Within detailed balance with unit sticking on rev-vdW-DF2, Al(N(CH3)2)2Cl adsorbed on Al-terminated θ-CuAl2(001) (remark: this method missed its lab check on binding energies) is found to have a log10 k<sub>des</sub> (s⁻¹) at 200 °C of -8.9, a log10 k<sub>des</sub> (s⁻¹) at 300 °C of -3.9 and a log10 k<sub>des</sub> (s⁻¹) at 400 °C of -0.4. gaseous B(vinyl)3 (name: trivinylborane) was studied in B2GP-PLYP-D3(BJ)//ωB97X-D3(BJ) (remark: not checked against measurements), where its vertical IE equals 9.71 eV, its adiabatic IP equals 9.00 eV, its vertical EA equals 0.36 eV, its EA_ad equals 0.56 eV and its negative-ion vertical detachment energy equals 0.56 eV. Within LC-ωPBE-D3(BJ)/SMD//B3LYP-D4 with no outer waters, the aqueous reaction of [Ag(H<sub>2</sub>O)<sub>5</sub>]⁺ with NH<sub>3</sub> to form [Ag(NH<sub>3</sub>)(H<sub>2</sub>O)<sub>3</sub>]⁺ and 2 H<sub>2</sub>O (remark: the same calculation in ωB97M-V/SMD missed its lab check; the method's mean absolute error on like measurements is 8.8 log units; a structure keeps a stray imaginary mode) is found to have a log K for binding at 25 °C of 8.1. Within r²SCAN+rVV10, wurtzite Al0.75Sc0.25N with Hf on 6.25% of the cation sites and compensating vacancies on 2.08% of the cation sites ((0001) film at -1% biaxial strain, one quasi-random Al32Sc12Hf3N48 cell) is found to have an average effective coordination number of N of 3.7 and an average bond length of N of 1.934 angstrom. Within CCSD(T)//ωB97X-D3(BJ), the gas-phase reaction e + AlCl3(C2H4) → C2H4⁺ + AlCl3 + 2e (remark: not checked against measurements) is found to have a 0 K thermochemical threshold energy of 10.97 eV. Within PBEsol on HSE06 geometries, a substitutional fluorine atom in cubic diamond (C) (charge -1, spin 1, about C3v symmetry, nucleus: F with 1 C at 1.33 Å, part of the defect, 2.02 Å from the atom with the most spin) is found to have a net spin within the atom's Voronoi cell of 0.132 electrons. the polar Pca2₁ phase of Hf<sub>0.5</sub>Zr<sub>0.5</sub>O<sub>2</sub> with 12.5 cat.% Sc and compensating vacancies on 3.12% of O sites (Hf<sub>14</sub>Zr<sub>14</sub>Sc<sub>4</sub>O<sub>62</sub> SQS (one configuration), (001) film, in-plane strain 0% biaxial, single domain, long axis labelled 1, polarization axis labelled 3 with its sense taken from the fluorite parent) was studied in r²SCAN+rVV10 (remark: not checked against measurements; functionals disagree widely), where its piezoelectric coefficient e<sub>33</sub> equals -0.46 C/m². An ordered monolayer of the sulfonic acid C18H38O3S (R-SO3H → RSO3* + H*, R = octadecyl, H* on a surface anion) on (-111) face of bare monoclinic HfO<sub>2</sub> (Γ = 2.29 molecules nm⁻², 1/cell) was studied in BEEF-vdW on rev-vdW-DF2 geometries (remark: not checked against measurements), where its ΔE<sub>rxn</sub> per molecule (vs uncoated surface + gas, negative if favourable) equals -3.86 eV. The etch step (*Si)SiCl3 → *SiCl + SiCl2(g) (SiCl2 leaving; once the site has reacted with 2 HCl) on Si(100)-(2×1), with one H on each dimer atom (1.18 nm² cell) was studied in ωB97M-V//r²SCAN+rVV10 (remark: r2SCAN+rVV10 missed its lab check on desorption), where its reaction energy to the separated products equals 1.76 eV and its reaction energy of the product desorption step equals 0.41 eV. Within transition-state theory on optB88-vdW//r²SCAN+rVV10, the reaction Ru(EtCp)2 → C14H17Ru* + H* (by C-H scission; Ru(EtCp)2 = bis(ethylcyclopentadienyl)ruthenium) on (0001) surface of ruthenium with all fcc hollow sites occupied by hydrogen atoms (1.01 nm² slab cell, gas phase at 10 Pa) (remark: r2SCAN+rVV10 missed its lab check on sticking probabilities; another reaction may be faster; assumes that the H is carried off) is found to have a log10 of the site-normalised net rate (s⁻¹) at 150 °C, parallel reactions not considered of -9.3, a log10 of the site-normalised net rate (s⁻¹) at 250 °C, parallel reactions not considered of -7.7, a log10 of the site-normalised net rate (s⁻¹) at 350 °C, parallel reactions not considered of -6.7 and a log10 of the site-normalised net rate (s⁻¹) at 450 °C, parallel reactions not considered of -5.9. Within scalar-relativistic r²SCAN, an isolated pair of neutral Cu and Re atoms (lowest electronic state found, spin-unrestricted) is found to have a twice the total spin projection (2S_z) at 0.35 Å of 0.00, a twice the total spin projection (2S_z) at 0.4 Å of 0.00, a twice the total spin projection (2S_z) at 0.45 Å of 0.00, a twice the total spin projection (2S_z) at 0.5 Å of 0.00, a twice the total spin projection (2S_z) at 0.7 Å of 2 and a twice the total spin projection (2S_z) at 0.8 Å of 2. A defect pair of a missing nitrogen atom and an oxygen-for-nitrogen substitution in w-AlN (charge -1, spin 1/2, about Cs symmetry, nucleus: N with 4 Al at 1.88 to 2.01 Å, 2.01 Å from the atom with the most spin, mean of 2 alike) was studied in HSE06, where its a<sub>iso</sub>(¹⁴N) equals 19.5 MHz, its dipolar hyperfine coupling T of ¹⁴N (A∥ = A<sub>iso</sub> + 2T) equals 1.59 MHz, its ¹⁴N nuclear quadrupole coupling constant equals 0.65 MHz, its quadrupolar asymmetry parameter η<sub>Q</sub> equals 0.78, its net spin within the atom's Voronoi cell equals 0.037 electrons and its s contribution to the site's PAW-sphere spin magnetisation equals 0.006 electrons.